Computed values

At the r2SCAN+rVV10 with HSE06 band edges level, monolayer HfS2 on W(110) (remark: the sheet didn't stay whole; this method failed a lab check: a barrier's change between two contacts, against spectra) shows an electron injection barrier of 0.487 eV and a hole injection barrier of 1.57 eV.
At the r2SCAN+rVV10 with HSE06 band edges level, Pd(001) bonded to MgTiO₃(0001) (ilmenite structure) shows an electron injection barrier of 2.41 eV.
At the r2SCAN+rVV10 with HSE06 band edges level, Ama2 Sr₂GeSe₄(010) with a Pnma Ir₂Si(010) overlayer, coincidence cell 2 (remark: this method failed a lab check: a barrier's change between two metals on one substrate) shows an electron injection barrier of 0.782 eV and a hole injection barrier of 1.85 eV.
According to r2SCAN+rVV10 with HSE06 band edges, F4̄3m SiGe(110) with a P6₃/mmc Mg(0001) overlayer (remark: this method failed a lab check: a barrier's change between two metals on one substrate) has an electron injection barrier of 0.623 eV and a hole injection barrier of 0.385 eV.
At the r2SCAN+rVV10 with HSE06 band edges level, P4₂/nmc HfO₂(100) with a Fd3̄m HfW₂(100) overlayer (remark: this method failed a lab check: a barrier's change between two metals on one substrate) shows an electron injection barrier of 2.04 eV and a hole injection barrier of 4.26 eV.
According to r2SCAN+rVV10 with HSE06 band edges, P4₂/mnm TiO₂(110) with a Pm3̄m TmMg(110) overlayer (remark: this method failed a lab check: a barrier's change between two metals on one substrate; 4f levels left out) has an electron injection barrier of 0.353 eV and a hole injection barrier of 3.02 eV.
According to r2SCAN+rVV10 with HSE06 band edges, P2₁2₁2₁ GeF₂(011) with a Pm3̄m ScAl₃(100) overlayer (remark: this method failed a lab check: a barrier's change between two metals on one substrate) has an electron injection barrier of 2.29 eV and a hole injection barrier of 2.85 eV.
At the r2SCAN with hybrid band edges level, an amorphous Y₀.₈In₀.₂O₁.₅/4H-SiC stack (remark: a learned potential made the glass; this method failed a lab check: barrier for electrons) shows a conduction band offset (CBO, Y₀.₈In₀.₂O₁.₅ minus 4H-SiC) of -0.607 eV.
According to r2SCAN+rVV10 with HSE06 band edges, monolayer PtS2 on Ni(100) (remark: the sheet didn't stay whole; this method failed a lab check: a barrier's change between two contacts, against spectra) has an electron injection barrier of 1.21 eV and a hole injection barrier of 1.44 eV.
According to r2SCAN+rVV10 with HSE06 band edges, P4/nmm BaZrN₂(001) with a Pm3̄n V₃Ge(100) overlayer (remark: this method failed a lab check: a barrier's change between two metals on one substrate) has an electron injection barrier of 0.0702 eV and a hole injection barrier of 1.91 eV.
According to r2SCAN with hybrid band edges, an amorphous Al₀.₇P₀.₃O₁.₈/GaN stack (remark: a learned potential made the glass; this method failed a lab check: barrier for electrons) has a conduction band offset (CBO, Al₀.₇P₀.₃O₁.₈ minus GaN) of 3.32 eV.
According to r2SCAN+rVV10 with HSE06 band edges, Im-3m Fe(100) on Amm2 KNbO3(100), fit 2 (remark: this method failed a lab check: a barrier's change between two metals on one substrate) has an electron injection barrier of -0.0137 eV and a hole injection barrier of 3.30 eV.
At the r2SCAN+rVV10 with HSE06 band edges level, Fm3̄m NaF(100) with a Fm3̄m Al(100) overlayer (remark: this method failed a lab check: a barrier's change between two metals on one substrate) shows an electron injection barrier of 2.76 eV and a hole injection barrier of 6.08 eV.
At the r2SCAN+rVV10 with HSE06 band edges level, P6₃/mmc LiNbO₂(0001) with a P4/nmm HfSiS(001) overlayer (remark: this method failed a lab check: a barrier's change between two metals on one substrate) shows an electron injection barrier of 2.18 eV and a hole injection barrier of 0.179 eV.
At the r2SCAN+rVV10 with HSE06 band edges level, Ia3̄ Pr₂O₃(110) with a Pm3̄m HoMg(110) overlayer (remark: this method failed a lab check: a barrier's change between two metals on one substrate; 4f levels left out) shows an electron injection barrier of 0.752 eV and a hole injection barrier of 4.29 eV.
According to r2SCAN+rVV10 with HSE06 band edges, P4/nmm NaMgAs(001) with an I4/mmm VNi₃(001) overlayer (remark: this method failed a lab check: a barrier's change between two metals on one substrate) has an electron injection barrier of 0.208 eV and a hole injection barrier of 1.55 eV.
At the r2SCAN+rVV10 with HSE06 band edges level, I4̄2m Cu₂ZnGeS₄(001) with an I4/mcm Fe₂B(001) overlayer (remark: this method failed a lab check: a barrier's change between two metals on one substrate) shows an electron injection barrier of 0.904 eV and a hole injection barrier of 0.758 eV.
At the r2SCAN+rVV10 with HSE06 band edges level, Cmcm TlI(111) with a P2₁/m HfTe₃(001) overlayer (remark: this method failed a lab check: a barrier's change between two metals on one substrate) shows an electron injection barrier of 1.66 eV and a hole injection barrier of 0.589 eV.
At the r2SCAN+rVV10 with HSE06 band edges level, V(110) bonded to ZrO₂(1̄11) (baddeleyite structure) shows an electron injection barrier of 1.31 eV.
At the r2SCAN with HSE06 band edges level, a CoSi₂/InAlP₂(110) stack (remark: this method failed a lab check: a barrier's change between two contacts on one III–V crystal; this method failed a lab check: a barrier's change between two nitrides or other such compounds on Si or Ge) shows an electron injection barrier of 1.36 eV and a hole injection barrier of 0.875 eV.
According to r2SCAN+rVV10 with HSE06 band edges, Ibam SiS₂(100) with a P6₃/mmc Mo₂GaC(0001) overlayer, coincidence cell 2 (remark: this method failed a lab check: a barrier's change between two metals on one substrate) has an electron injection barrier of 2.38 eV and a hole injection barrier of 1.50 eV.
According to r2SCAN+rVV10 with HSE06 band edges, I4₁/amd TiO₂(101) with an Im3̄m Na(110) overlayer (remark: this method failed a lab check: a barrier's change between two metals on one substrate) has an electron injection barrier of -0.00212 eV and a hole injection barrier of 3.59 eV.
At the r2SCAN+rVV10 with HSE06 band edges level, Pnma LaFeO₃(100) with a Fm3̄m Ca(110) overlayer (remark: this method failed a lab check: a barrier's change between two metals on one substrate) shows an electron injection barrier of 0.893 eV and a hole injection barrier of 2.77 eV.
At the r2SCAN with HSE06 band edges level, a Rh₂Si/CdS(0001) stack (remark: this method failed a lab check: a barrier's change between two contacts on one III–V crystal; this method failed a lab check: a barrier's change between two nitrides or other such compounds on Si or Ge) shows an electron injection barrier of 0.447 eV and a hole injection barrier of 1.72 eV.
According to r2SCAN+rVV10 with HSE06 band edges, P4̄2m AgIn₅Se₈(001) with a Pm3̄m ScAl₃(100) overlayer (remark: this method failed a lab check: a barrier's change between two metals on one substrate) has an electron injection barrier of 0.355 eV and a hole injection barrier of 0.826 eV.
At the r2SCAN+rVV10 with HSE06 band edges level, Fm3̄m K₂Te(110) with a P6₃/mmc Mg(0001) overlayer, coincidence cell 3 (remark: this method failed a lab check: a barrier's change between two metals on one substrate) shows an electron injection barrier of 0.671 eV and a hole injection barrier of 2.11 eV.
At the r2SCAN with HSE06 band edges level, ScSi on Si(001), with segregated Te (remark: this method failed a lab check: a barrier's change on adding atoms) shows an electron injection barrier of 0.254 eV and a hole injection barrier of 0.865 eV.
At the r2SCAN+rVV10 with HSE06 band edges level, the TiS₂/single-layer phosphorene junction (remark: this method failed a lab check: a barrier's change between two contacts, against spectra) shows an electron injection barrier of 1.30 eV and a hole injection barrier of 0.222 eV.
According to r2SCAN with HSE06 band edges, a Rh/Si(110) stack (remark: this method failed a lab check: a barrier's change between two contacts on one III–V crystal; this method failed a lab check: a barrier's change between two nitrides or other such compounds on Si or Ge) has an electron injection barrier of 0.654 eV and a hole injection barrier of 0.465 eV. In the lab, Rh on Si shows a Schottky barrier for electrons of 0.72 eV (300 K, n-type; average where reported values spread).
At the r2SCAN+rVV10 with HSE06 band edges level, R3m MoS₂(0001) with a Fm3̄m NbN(100) overlayer (remark: this method failed a lab check: a barrier's change between two metals on one substrate) shows an electron injection barrier of 0.343 eV and a hole injection barrier of 1.07 eV.
At the r2SCAN+rVV10 with HSE06 band edges level, Rh(111) on Al-ended LiAlO2(101) (γ-LiAlO2 structure) shows an electron injection barrier of 3.50 eV.
At the r2SCAN+rVV10 with HSE06 band edges level, the WSi₂(110)/single-layer GaSe junction (remark: this method failed a lab check: a barrier's change between two contacts, against spectra) shows an electron injection barrier of 0.680 eV and a hole injection barrier of 2.31 eV.